Simulation summary

- F10 Tl1 Y3 (Fm-3m): r²SCANh volume 13.9 Å³/atom
- Be3 N5 Re1 Zn1 (Cc): GW (G0W0@r²SCAN) computed band gap 2.28 eV
- ordered MgBr1.5Cl0.5 (R-3m), ISPIN = 1: r²SCAN+rVV10 density 3.53 g/cm³, cohesive energy 3.39 eV/atom
- I6 In1 Nb1 (R-3): r²SCAN+rVV10 largest atomic moment 1.21 μB, magnetisation 0.00 T, lead of parallel spins over the best other order -44 meV per magnetic atom
- barium ferrate(VI) (BaFeO4) (Pnma): r²SCANh computed least direct gap 2.90 eV, density 4.71 g/cm³
- Cs2TeF6 (P31c): HSE06 net moment 0.00 μB/atom
- F6 Rb1 V1 (R-3), ISPIN = 1: r2SCAN density 2.21 g/cm³, cohesive energy 4.40 eV/atom
- Ag2 Li1 O4 V1 (I-4): HSE06 computed band gap 2.94 eV
- Si4BC4S (P3m1), start: r²SCAN: GW (G0W0@r²SCAN) computed band gap 3.16 eV
- vanadium(IV) oxybromide (VOBr2) (Ama2): r²SCAN+U+rVV10 (remark: the magnetic order is undecided) largest atomic moment 0.77 μB, magnetisation 0.14 T, lead of parallel spins over the best other order 0.0 meV per magnetic atom
- Ca2 Mo1 O6 Sr1 (R3), gap: HSE06: the Bethe-Salpeter equation (on r²SCAN's bands, from HSE06's gap) photon energy of the first bright exciton (counted from HSE06's gap) 3.11 eV
- Bi1 Lu1 Po1 Se2 (R3m): optB86b-vdW net moment 0.00 μB/atom